pyrochlore Lu2Ti2O7 (Fd-3m), +0.5% biaxial strain in the (001) plane / GGA-PBEsol / energy relative to the unstrained structure 0.703 meV per atom / mean in-plane stress σ$_{∥}$ (positive = tensile) 1.991 GPa
Al$_{6}$N$_{5}$P (P31m, trigonal), under biaxial strain of -1.2% in the (0001) plane / GGA-PBEsol / energy relative to the unstrained structure 4.191 meV per atom / mean in-plane stress σ$_{∥}$ (positive = tensile) -4.771 GPa
RhCu$_{2}$Ga (P4/mmm, tetragonal), +2% uniaxial deformation along [110] / SevenNet-0 (machine-learned potential) / energy relative to the unstrained structure 2.041 meV per atom / σ$_{uniaxial}$ (tensile > 0) 2.410 GPa
ScCo$_{4}$Zn (F-43m, cubic), [111] axis strained by +4.5%, remaining dimensions unchanged / PET-OMat-S (machine-learned potential) / energy relative to the unstrained structure 15.47 meV per atom / σ$_{uniaxial}$ (tensile > 0) 8.136 GPa
TaMo$_{4}$ (I4/m, tetragonal), under biaxial strain of +1.2% in the (001) plane / EAM (force field) / energy relative to the unstrained structure 6.088 meV per atom / mean in-plane stress σ$_{∥}$ (positive = tensile) 5.022 GPa
Pb6CdSTe6 (R3m), +1.5% biaxial strain in the (0001) plane / GGA-PBEsol / energy relative to the unstrained structure 2.730 meV per atom / mean in-plane stress σ$_{∥}$ (positive = tensile) 0.922 GPa
MgCdZnS$_{3}$ (R3m, rhombohedral), -2% uniaxial deformation along [11-20] / SevenNet-0 (machine-learned potential) / energy relative to the unstrained structure 1.671 meV per atom / σ$_{uniaxial}$ (tensile > 0) -1.155 GPa
AlNbO4 (P2/c), +2% biaxial strain in the (100) plane / GGA-PBEsol / energy relative to the unstrained structure 7.147 meV per atom / mean in-plane stress σ$_{∥}$ (positive = tensile) 5.753 GPa
pyrite-type MgO$_{2}$, (001) plane strained biaxially by -3%, remaining dimensions unchanged / GGA-PBEsol / energy relative to the unstrained structure 20.60 meV per atom / mean in-plane stress σ$_{∥}$ (positive = tensile) -11.89 GPa
InGaAl2N4 (P-42m), +1% biaxial strain in the (001) plane / PET-OMat-S (machine-learned potential) / energy relative to the unstrained structure 1.761 meV per atom / mean in-plane stress σ$_{∥}$ (positive = tensile) 2.307 GPa
Ba6Sr2MgCa3 (Imm2), +0.75% uniaxial strain along [100] / r2SCAN meta-GGA / energy relative to the unstrained structure 0.143 meV per atom / σ$_{uniaxial}$ (tensile > 0) 0.118 GPa
Al3P2As (Imm2), -1.6% biaxial strain in the (001) plane / PET-OMAD-S (machine-learned potential) / energy relative to the unstrained structure 3.847 meV per atom / mean in-plane stress σ$_{∥}$ (positive = tensile) -1.845 GPa
InAl$_{3}$P$_{2}$As$_{2}$ (Amm2, orthorhombic), +2.4% uniaxial deformation along [100] / GGA-PBEsol / energy relative to the unstrained structure 4.057 meV per atom / σ$_{uniaxial}$ (tensile > 0) 2.369 GPa
BaZnO$_{2}$ (P3$_{1}$21, trigonal), -2% uniaxial deformation along [1-100] / r2SCAN+rVV10 / energy relative to the unstrained structure 1.889 meV per atom / σ$_{uniaxial}$ (tensile > 0) -1.813 GPa
Ti3InN (Pm-3m), +1% biaxial strain in the (001) plane / rVV10 / energy relative to the unstrained structure -0.351 meV per atom / mean in-plane stress σ$_{∥}$ (positive = tensile) 0.546 GPa
Mg$_{3}$ZnO$_{4}$ (Pmm2, orthorhombic), under biaxial strain of +1.5% in the (001) plane / GGA-PBEsol / energy relative to the unstrained structure 2.513 meV per atom / mean in-plane stress σ$_{∥}$ (positive = tensile) 2.519 GPa
CsLaTe$_{2}$ (R3m, rhombohedral), -2.4% uniaxial deformation along [11-20] / GGA-PBEsol / energy relative to the unstrained structure 2.648 meV per atom / σ$_{uniaxial}$ (tensile > 0) -0.785 GPa
ScZrTaO$_{6}$ (P4$_{2}$nm, tetragonal), under biaxial strain of -1.2% in the (001) plane / r2SCAN meta-GGA / energy relative to the unstrained structure 4.058 meV per atom / mean in-plane stress σ$_{∥}$ (positive = tensile) -4.508 GPa
Th$_{2}$N$_{2}$Se (P-3m1, trigonal), +2% uniaxial deformation along [1-100] / GGA-PBEsol / energy relative to the unstrained structure 3.596 meV per atom / σ$_{uniaxial}$ (tensile > 0) 2.990 GPa
Ag2SiSe3 (P21/c), -2.4% uniaxial strain along [010] / r2SCAN meta-GGA / energy relative to the unstrained structure 1.777 meV per atom / σ$_{uniaxial}$ (tensile > 0) -0.969 GPa
CsH$_{2}$I (Pmmn, orthorhombic), under biaxial strain of +2.4% in the (001) plane / GGA-PBEsol / energy relative to the unstrained structure 1.724 meV per atom / mean in-plane stress σ$_{∥}$ (positive = tensile) 0.365 GPa
SiGe$_{9}$ (I-4m2, tetragonal), -1.6% uniaxial deformation along [110] / r2SCAN meta-GGA / energy relative to the unstrained structure 1.933 meV per atom / σ$_{uniaxial}$ (tensile > 0) -1.701 GPa
Ga$_{2}$SiSe (I-42d, tetragonal), (100) plane strained biaxially by +1%, remaining dimensions unchanged / GGA-PBEsol / energy relative to the unstrained structure 1.945 meV per atom / mean in-plane stress σ$_{∥}$ (positive = tensile) 1.328 GPa
MgCd$_{2}$S$_{3}$ (I-4m2, tetragonal), +0.5% uniaxial deformation along [001] / PET-OMAD-S (machine-learned potential) / energy relative to the unstrained structure 0.047 meV per atom / σ$_{uniaxial}$ (tensile > 0) 0.130 GPa
InAlP$_{2}$ (P-4m2, tetragonal), under biaxial strain of +2% in the (001) plane / vdW-DF2 / energy relative to the unstrained structure 5.703 meV per atom / mean in-plane stress σ$_{∥}$ (positive = tensile) 1.842 GPa
Hf$_{3}$N$_{4}$ (C2/m, monoclinic), under biaxial strain of -0.75% in the (001) plane / vdW-DF2 / energy relative to the unstrained structure 1.884 meV per atom / mean in-plane stress σ$_{∥}$ (positive = tensile) -2.830 GPa
orthorhombic SrCuO$_{2}$, (010) plane strained biaxially by -3%, remaining dimensions unchanged / PET-OMAD-S (machine-learned potential) / energy relative to the unstrained structure 17.39 meV per atom / mean in-plane stress σ$_{∥}$ (positive = tensile) -7.158 GPa
CdHgS$_{2}$ (I-42d, tetragonal), under biaxial strain of +1.5% in the (100) plane / optB88-vdW / energy relative to the unstrained structure 1.230 meV per atom / mean in-plane stress σ$_{∥}$ (positive = tensile) 0.493 GPa
Ba$_{2}$CdTeO$_{6}$ (R-3, rhombohedral), under biaxial strain of +2.4% in the (0001) plane / GGA-PBEsol / energy relative to the unstrained structure 10.22 meV per atom / mean in-plane stress σ$_{∥}$ (positive = tensile) 4.628 GPa
CaMg$_{2}$H$_{6}$ (P4/mmm, tetragonal), under biaxial strain of +2.4% in the (110) plane / r2SCAN+D3(BJ)-ATM / energy relative to the unstrained structure 4.498 meV per atom / mean in-plane stress σ$_{∥}$ (positive = tensile) 2.512 GPa
La3Ga2 (I4/mmm), +3% biaxial strain in the (001) plane / GGA-PBEsol (remark: doubtful) / energy relative to the unstrained structure 5.221 meV per atom
MgHgZnCdTe$_{4}$ (Cm, monoclinic), under biaxial strain of -3% in the (010) plane / r2SCAN+D4+SOC / energy relative to the unstrained structure 11.77 meV per atom / mean in-plane stress σ$_{∥}$ (positive = tensile) -1.825 GPa